Calculated properties

crystal  case  theory  remark  ΔEB(Hf 4f7/2) relative to the substrate line [eV]
fluorinated (001)-oriented m-HfO2 slab with 7.6 bridge-bonded F atoms per nm²  surface Hf atom (bonded to 5 O and 2 F, and to O of the adsorbate; 1.4 Å below the adsorbate-free surface's top heavy atom) beside reacted hexafluoroacetylacetone (enol) (split into C5HF6O2 (on Hf) and H (on O)), at a coverage of 0.95/nm²  PBEsol ΔSCF on r²SCAN+rVV10 geometries  its lab check passed, but had no case like this; one of several forms of this termination; the surface is metastable, as it has a lower form; other products may be lower; less sure for a transition metal in a compound  0.73